DFT results

When a neutral H interstitial in Fe8Al in I4/mmm (27-atom cell) is calculated with MS-PBEl, the density of states within about 0.4 eV of the Fermi level is 0.761 states/eV per atom, the spin polarisation near the Fermi level is -28.75 %, the net spin moment of the cell is 58.23 μB and the largest spin moment on one atom is 2.537 μB.
When neutral Zr_i in ZrIrIn5 in P4/mmm, #123 (28-atom cell) is calculated with DFT (r2SCAN), the density of states within about 0.4 eV of the Fermi level is 0.424 states/eV per atom.
We ran r2SCAN+D3(BJ) on Zn_Mg in Mg2WPd9 in P4/mmm, #123 (1 in 8) and found that its density of states within about 0.4 eV of the Fermi level is 0.609 states/eV per atom.
We ran DFT (PBEsol) on Mn2CoB2 in Cmmm and found that its density of states within about 0.4 eV of the Fermi level is 0.785 states/eV per atom, its spin polarisation near the Fermi level is -0.77 % and its largest spin moment on one atom is 1.756 μB.
When In substituting for Mg in SrMgAu2Ga2 in P-3m1 (1 in 9) is calculated with DFT (LDA), the density of states within about 0.4 eV of the Fermi level is 0.389 states/eV per atom.
When Si_Ge in Ca3PdIn3Ge2 in P31m, #157 (1 in 6) is calculated with DFT (r2SCAN) (remark: doubtful: the k-mesh, or the interpolation on it, may be too coarse), the density of states within about 0.4 eV of the Fermi level is 0.308 states/eV per atom.
When BaPdZn2 in Cmcm is calculated with DFT (r2SCAN), the density of states within about 0.4 eV of the Fermi level is 0.459 states/eV per atom.
When Nb_Hf (5-fold site) in Hf3S4Te2 in C2/m, #12 (1 in 9) is calculated with r2SCAN+D3(BJ), the density of states within about 0.4 eV of the Fermi level is 0.259 states/eV per atom.
We ran HISS on a neutral As interstitial in La4BiAsSe2 in P2/m (32-atom cell) and found that its density of states within about 0.4 eV of the Fermi level is 0.325 states/eV per atom.
When Ga_Al in Y4AlS3 in Cmmm, #65 (1 in 4) is calculated with hybrid DFT (HSE06), the density of states within about 0.4 eV of the Fermi level is 0.294 states/eV per atom.
When neutral Va_Si (next to 1 Ge and 3 Sn) in Sn3Ge4Si5 in Cm, #8 (24-atom cell) is calculated with r2SCAN+SOC, the density of states within about 0.4 eV of the Fermi level is 0.184 states/eV per atom.
When CoAlSi in P21/m is calculated with SOGGA11, the density of states within about 0.4 eV of the Fermi level is 0.459 states/eV per atom.
We ran DFT (r2SCAN) on Ga substituting for Si (9-fold site) in PdNi2Si4 in R-3m (1 in 16) and found that its density of states within about 0.4 eV of the Fermi level is 0.267 states/eV per atom.
We ran hybrid DFT (HSE06) on a neutral N interstitial in CaHf3N4 in P63/mmc (48-atom cell) and found that its density of states within about 0.4 eV of the Fermi level is 0.176 states/eV per atom.
When Au substituting for Fe in FeB in Cmcm (1 in 12) is calculated with mTASK, the density of states within about 0.4 eV of the Fermi level is 0.416 states/eV per atom, the spin polarisation near the Fermi level is -36.63 %, the net spin moment of the cell is 24.37 μB and the largest spin moment on one atom is 2.565 μB.
When Sb substituting for Si (4-fold site) in La2Pd4AgSi3 in P-4m2 (1 in 12) is calculated with hybrid DFT (HSE06), the density of states within about 0.4 eV of the Fermi level is 0.419 states/eV per atom.
We ran hybrid DFT (HSE06) on neutral Va_Ru (site 1 of 3) in Ti3Ta2NbRu6 in I4mm, #107 (24-atom cell) and found that its density of states within about 0.4 eV of the Fermi level is 0.419 states/eV per atom.
When neutral Va_Pd (4-fold site) in Pd6Ge2S in P31m, #157 (27-atom cell) is calculated with r2SCAN+SOC, the density of states within about 0.4 eV of the Fermi level is 0.390 states/eV per atom.
When Nb_Zr (8-fold site) in Zr5Pt3 in P63/mcm, #193 (1 in 20) is calculated with MS-PBEl, the density of states within about 0.4 eV of the Fermi level is 0.963 states/eV per atom.
When Pb_Ge in A15 Cr3Ge (1 in 8) is calculated with DFT (r2SCAN), the density of states within about 0.4 eV of the Fermi level is 0.754 states/eV per atom.
We ran SOGGA on CoAg in P-6m2, #187 and found that its density of states within about 0.4 eV of the Fermi level is 0.798 states/eV per atom, its spin polarisation near the Fermi level is -56.93 % and its largest spin moment on one atom is 1.728 μB.
We ran WC on neutral Va_Fe in LaFeSi3 in I4mm, #107 (25-atom cell) and found that its density of states within about 0.4 eV of the Fermi level is 0.439 states/eV per atom.
When TaNbSi in Fmmm, #69 is calculated with rMS-RPBEl, the density of states within about 0.4 eV of the Fermi level is 0.635 states/eV per atom.
We ran DFT (r2SCAN) on neutral Sb_Se (site 1 of 2) in Y6Ge2SbSe3 in P-1, #2 (36-atom cell) and found that its density of states within about 0.4 eV of the Fermi level is 0.165 states/eV per atom.